Calculated properties

V$_2$NiCu in P4/mmm, neutral vanadium on the Ni site, 36-atom host supercell, chemical potentials taken from the elemental phases / r²SCAN / formation energy 1.09 eV
Si$_{13}$C in Imm2, neutral vacant Si site (Va$_\text{Si}$) (site 4 of 7), C-rich limit, 28-atom supercell / PET-OMat-S (machine-learned potential) / formation energy 3.23 eV